Calculated properties

| Formula | Space group | Case | Method | Average nearest-neighbour interatomic distance [Å] | Mean As-site bond distance (CN = 4) [Å] |
|---|---|---|---|---|---|
| VNiAs | F-43m, no. 216 | fixed VNiSb cell | PBEsol | 2.519 | 2.519 |